Computed values

[DFT (r2SCAN)] Ag2CO3 [P21/m], (001) surface, 4.9 Å film: γ_surf = 0.50 J m⁻²
[SCAN] CdBe4Au3 [R3]: density of states within about 0.4 eV of the Fermi energy = 0.180 states/eV per atom